Simulation summary

r²SCAN predicts that OsZr2Si2 (P4/mbm, tetragonal) has an absorption of a small sphere in water (400 to 700 nm) of 11 μm²/μm³ and an absorption of a small sphere in water (700 to 1350 nm) of 3.2 μm²/μm³. r²SCAN gives AlGa2Mg8 (Immm, orthorhombic) an absorption of a small sphere in water (400 to 700 nm) of 6.2 μm²/μm³ and an absorption of a small sphere in water (700 to 1350 nm) of 2.8 μm²/μm³. r²SCAN gives Li2Au2GaGe (P-6m2) an absorption of a small sphere in water (400 to 700 nm) of 16 μm²/μm³ and an absorption of a small sphere in water (700 to 1350 nm) of 3.9 μm²/μm³. r²SCAN predicts that La3Pd2CuIn3 (P-62m) has an absorption of a small sphere in water (400 to 700 nm) of 18 μm²/μm³ and an absorption of a small sphere in water (700 to 1350 nm) of 5.0 μm²/μm³. r²SCAN gives AuV7 (Pm-3, cubic) an absorption of a small sphere in water (400 to 700 nm) of 12 μm²/μm³ and an absorption of a small sphere in water (700 to 1350 nm) of 2.9 μm²/μm³. r²SCAN gives Cu4ZrSc2Ge4 (Immm, orthorhombic) an absorption of a small sphere in water (400 to 700 nm) of 11 μm²/μm³ and an absorption of a small sphere in water (700 to 1350 nm) of 5.4 μm²/μm³. r2SCAN+rVV10 predicts that La6IrP2Se3 (C2/m) has an absorption of a small sphere in water (400 to 700 nm) of 8.3 μm²/μm³ and an absorption of a small sphere in water (700 to 1350 nm) of 14 μm²/μm³. r²SCAN gives ZnNiNb (P-62m, hexagonal) an absorption of a small sphere in water (400 to 700 nm) of 11 μm²/μm³ and an absorption of a small sphere in water (700 to 1350 nm) of 3.7 μm²/μm³. r²SCAN gives Ca2Cu17 (R-3m) an absorption of a small sphere in water (400 to 700 nm) of 23 μm²/μm³ and an absorption of a small sphere in water (700 to 1350 nm) of 2.2 μm²/μm³. r²SCAN predicts that Zr3PdPt2In2Ga (Amm2) has an absorption of a small sphere in water (400 to 700 nm) of 12 μm²/μm³ and an absorption of a small sphere in water (700 to 1350 nm) of 3.8 μm²/μm³. r²SCAN predicts that Y3SbP2 (P-3m1, trigonal) has an absorption of a small sphere in water (400 to 700 nm) of 13 μm²/μm³ and an absorption of a small sphere in water (700 to 1350 nm) of 5.3 μm²/μm³. r²SCAN gives AlVHf2 (P4/mmm, tetragonal) an absorption of a small sphere in water (400 to 700 nm) of 9.4 μm²/μm³ and an absorption of a small sphere in water (700 to 1350 nm) of 4.3 μm²/μm³.